Calculated properties

[transition-state theory on CCSD(T)//PBE0-D3(BJ)] gas-phase reaction BiH2(OEt) → BiH3 + MeCHO (remark: not checked against measurements): lg(k∞/s⁻¹) at T = 200 °C = -9.7, lg(k∞/s⁻¹) at T = 300 °C = -5.6, lg(k∞/s⁻¹) at T = 400 °C = -2.7
[transition-state theory on ωB97M(2)//PBE0-D3(BJ)] gas-phase reaction SiH3(SH) → SiH2 + H2S (remark: not checked against measurements; the saddle lies below the separated products): lg(k∞/s⁻¹) at T = 200 °C = -16.3, lg(k∞/s⁻¹) at T = 300 °C = -11.0, lg(k∞/s⁻¹) at T = 400 °C = -7.3
[transition-state theory on PBE0-D3(BJ)] the gas-phase reaction SbH2(vinyl) → SbH3 + C2H2 (remark: not checked against measurements): lg(k∞/s⁻¹) at T = 200 °C = -19.5, lg(k∞/s⁻¹) at T = 300 °C = -13.6, lg(k∞/s⁻¹) at T = 400 °C = -9.4
[transition-state theory on CCSD(T)//PBE0-D3(BJ)] gas-phase reaction AlEt2Cl → AlHEtCl + C2H4 (remark: not checked against measurements): lg(k∞/s⁻¹) at T = 200 °C = -3.3, lg(k∞/s⁻¹) at T = 300 °C = -0.4, lg(k∞/s⁻¹) at T = 400 °C = 1.6
[transition-state theory on ωB97M(2)//PBE0-D3(BJ)] gas-phase reaction SiH3(OSiH3) → SiH2 + SiH3(OH) (remark: not checked against measurements): lg(k∞/s⁻¹) at T = 200 °C = -24.2, lg(k∞/s⁻¹) at T = 300 °C = -17.5, lg(k∞/s⁻¹) at T = 400 °C = -12.8
[transition-state theory on ωB97M-V//PBE0-D3(BJ)] the gas-phase reaction TaO(OiPr)3 → Ta(O)H(OiPr)2 + Me2CO (remark: not checked against measurements; the saddle lies below the separated products): lg(k∞/s⁻¹) at T = 200 °C = -6.2, lg(k∞/s⁻¹) at T = 300 °C = -2.6, lg(k∞/s⁻¹) at T = 400 °C = -0.1
[transition-state theory on ωB97M(2)//PBE0-D3(BJ)] gas-phase reaction Y(NHMe)3 → YH(NHMe)2 + HN=CH2 (remark: not checked against measurements; the saddle lies below the separated products): lg(k∞/s⁻¹) at T = 200 °C = -4.3, lg(k∞/s⁻¹) at T = 300 °C = -0.4, lg(k∞/s⁻¹) at T = 400 °C = 2.3
[transition-state theory on ωB97M(2)//PBE0-D3(BJ)] the gas-phase reaction SnH3(OMe) → SnH2 + MeOH (remark: not checked against measurements): lg(k∞/s⁻¹) at T = 200 °C = -8.7, lg(k∞/s⁻¹) at T = 300 °C = -4.8, lg(k∞/s⁻¹) at T = 400 °C = -2.1